Calculated properties

formula; symmetry; method; volume per atom [Å³ per atom]
Y2Al3Ge; Pmm2, no. 25; r²SCAN; 21.4
PdAg2Zn4; P2/m, no. 10; r²SCAN; 15.3
HfCu3Si2; C2/m, no. 12; r²SCAN; 13.8
Sn3Sb2Te; Fddd; r²SCAN+rVV10; 29.2
BaCa2LaCu; P4/mmm, no. 123; r²SCAN; 39.6
Tl2SnTeSe5; Cmc21; r²SCAN+rVV10; 29.0
Ca2Ir2In3; C2/m, no. 12; r²SCAN; 22.3
ScHfRhZn; P4mm, no. 99; r²SCAN; 17.6